Calculated properties

When orthorhombic Al5 Ir6 Nb1 (Immm) is calculated with r²SCAN, the formation enthalpy is -0.90 eV per atom.